According to DFT-LDA, antipolar Pbca-Hf₀.₅Zr₀.₅O₂ with 3.12% of the host cations replaced by lanthanum and 3.12% by tantalum (σ = 0, single SQS configuration, Hf₁₅Zr₁₅LaTaO₆₄) (remark: not checked against measurements) has an energy relative to the polar Pca21 phase of -16.7 meV per formula unit.

At the r²SCAN+rVV10//rev-vdW-DF2 level, the reaction CH3C(CH)CC(CH2)CH3* → CH3C(CH)CC(CH)CH3* + H* on Ru(10-11) (remark: not checked against measurements) shows a reaction energy (each species adsorbed separately) of -0.48 eV.

According to r²SCAN with spin–orbit coupling, LiCu₂Ge (Fm3̄m) (cell and coordinates from the r²SCAN meta-GGA) has a mean Fermi velocity of 11.3 ×10⁵ m/s.

According to r²SCAN+rVV10//rev-vdW-DF2, O₂(ads) on Ir(111) (1.9 CH3C5H4/nm² preadsorbed) (cell cross-section 1.61 nm^2) (remark: the same calculation in rev-vdW-DF2 missed its lab check on clean surfaces; the clean surface's cell may differ in width) has a change in adsorption energy from the clean surface (positive if weaker) of -0.16 eV.

According to DD-PBE0, Cl on O's site in amorphous InGaZnO4 (Fermi level at the conduction band minimum, against ½Cl2 and ½O2) (remark: a learned potential made the glass; not checked against measurements) has a standard deviation over sites of the formation energy (charge +1) of 0.61 eV.

At the r2SCAN meta-GGA level, interstitial P in 4H-SiC (P63mc) (4H polytype, charge +1) shows a distance from P to Si (the 2nd to 3rd nearest Si) of 2.40 Å and a stretching force constant between P and Si (the 2nd to 3rd nearest Si) of 5.4 eV/Å².

At the r²SCAN + transition-state theory with r²SCAN vibrations level, an adsorbed Rh atom on Al-terminated RhAl(210) (CsCl type) (most stable bulk-truncated termination) (remark: this method missed its lab check on pure metals' adatoms; uses lower magnetic states in which it wasn't relaxed) shows a log10 of the defect's own diffusion coefficient in cm²/s at 300 °C (along [001]) of -15.7, a log10 of the surface mass-transport diffusivity δD in cm³/s at 100 °C (along [001], stoichiometric crystal) of -38.8, a log10 of the surface mass-transport diffusivity δD in cm³/s at 300 °C (along [001], stoichiometric crystal) of -28.4 and a log10 of the surface mass-transport diffusivity δD in cm³/s at 400 °C (along [001], stoichiometric crystal) of -25.5.

At the r²SCAN+rVV10 level, the band of the symmetric Si-N stretch of N bonded to Hf and two Si (mixed with the skeletal bend at Si bonded to Cl, Hf and three N; one mode per cell) at the reacting site after the step HfCl4 → HfCl3* + Cl* on bare β-Si3N4(0001) (1.5 nm² cell) (remark: such values missed their lab check in r2SCAN+rVV10; the product may have lower forms; less sure, as it couples to atoms that were held) shows a harmonic wavenumber of 814 cm-1.

At the PBEsol + defect scattering theory level, I on W's site in W (Im-3m) (remark: spin-orbit coupling would change it) shows a residual resistivity in the dilute limit of 8.49 μΩ cm per at.%.

At the rev-vdW-DF2 level, the band of the Ge-H stretch of GeH bonded to two Ge and Si (one mode per cell) on H-passivated Si₀.₅Ge₀.₅(100)-2×1 surface with one H atom per dimer atom (supercell cross-section 1.2 nm²) (remark: one random arrangement of the alloy) shows a harmonic wavenumber of 1969 cm-1.

At the DFT (PBEsol) level, Cu at the coincidence interface of Rh(111) with Si-terminated 3C-SiC(111) (one solute atom per 0.75 nm², matched at 4:3 surface cells, rotated by 30°, SiC strained by 0.7% and 0.7%) (remark: the same calculation in r2SCAN missed its lab check; an idealized interface, with no sites tried inside the SiC; the conductor would break within itself first) shows a Rice-Wang change in the work of separation per solute atom (negative if embrittling) (solute on the Rh fracture surface) of -0.22 eV.

At the r²SCAN+rVV10 level, polar orthorhombic (Pca21) ZrO2 with Ge on 6.25% of the cation sites ((111) film at +2% biaxial strain, one quasi-random Zr30Ge2O64 cell) (remark: the polar phase is strongly distorted) shows a volume per cation site of 34.47 Å³, a mean polar displacement of the anions from their fluorite sites of 0.198 Å and a mean in-plane stress (positive if tensile) of 4.3 GPa.

At the r2SCAN meta-GGA level, Tl_In at the (111) CTB in InAs (F4̄3m) (rotation-type twin, total supercell charge 0) shows a Bader charge of Tl (on the site nearest the fault plane) of 0.45 e, a distance from Tl to its nearest atom (on the site nearest the fault plane) of 2.698 Å, a Bader charge of Tl (far from the fault) of 0.45 e, a distance from Tl to its nearest atom (far from the fault) of 2.696 Å and a relaxation volume (far from the fault) of 4.2 Å³.

According to RPBE//r²SCAN+rVV10, hydroxylated monoclinic HfO₂(001), with 7.6 bridging OH per nm², after replacing 3.8 OH per nm² by Cl (1.05 nm^2 surface supercell) has a shift of the vacuum level from the unmodified surface (against the potential deep in the slab) of 0.88 eV.

According to B3LYP-D4/C-PCM with no outer waters, the aqueous [AlF₆]³⁻ ion (octahedral structure, 2S + 1 = 1) has a highest harmonic wavenumber of 512 cm-1.

According to ωB97M-V/SMD//B3LYP-D4, the aqueous cleavage of the Si-O bond of SiF3-OSi(OSiH3)3 (a cluster model of SiO2) by HF (3 further explicit waters, etchant at 1 mol/L, associative path) (remark: this method missed its lab check; in ωB97M-V/SMD it lies below a neighboring minimum, so is no barrier from that side) has a Gibbs energy of the third transition state relative to the separated reactants (H transfer, 25 °C) of -3.9 kJ/mol.